Calculated properties

1. Tl3NpSb3S8 (R-3m, no. 166): r²SCAN+rVV10 net moment 0.00 μB per atom